Computed values

1. Mn2SiGe3 [Amm2]: HSE12s (remark: not the ground state; doubtful: it includes the strain energy of another functional's geometry) formation energy referenced to the I4/mmm phases of MnSi₂ and MnGe₂ 53.99 meV atom⁻¹